HSE06 gives a Ge atom occupying a N lattice site in monoclinic Sc4N2Se3 (space group C2/m) (1/6 substitution) a calculated electronic gap between occupied and empty levels of 0.665 eV, a net μ_spin per cell of 1 μ_B and a maximum spin magnetic moment on a single atom of 0.295 μ_B.

DD-r²SCANH gives a neutral B vacancy in BaAlBO3F2 (space group P63/m) (48-atom cell) a calculated electronic gap between occupied and empty levels of 5.568 eV, a net μ_spin per cell of 3 μ_B and a maximum spin magnetic moment on a single atom of 0.856 μ_B.

HSE06 predicts that an In atom occupying a Si lattice site in orthorhombic SrAg2SiTe4 (space group I222) (1/4 substitution) has a calculated electronic gap between occupied and empty levels of 0.000 eV.

LDA gives a neutral O vacancy (next to 1 Ni and 2 Ti) in NiTi2O5 (space group Cmcm) (48-atom cell) a calculated electronic gap between occupied and empty levels of 0.000 eV.

N12 gives neutral antisite As on the In sublattice (site 1 of 4) in rhombohedral In6NP4As (space group R3) (cell size N_atoms = 24) a calculated electronic gap between occupied and empty levels of 0.000 eV.

SG4 predicts that a P atom occupying a S lattice site (site 1 of 3) in wurtzite-stannite copper cadmium tin sulfide (1/16 substitution) has a calculated electronic gap between occupied and empty levels of 0.000 eV.

optB86b-vdW predicts that stannite Cu2HgSnTe4 has a calculated electronic gap between occupied and empty levels of 0.000 eV.

PBEsol+D3(BJ) gives Zn substituting for Ga (next to 1 P and 3 Sb) in Ga4Al2P3Sb3 (space group Pm) (1 in 8) a calculated electronic gap between occupied and empty levels of 0.000 eV.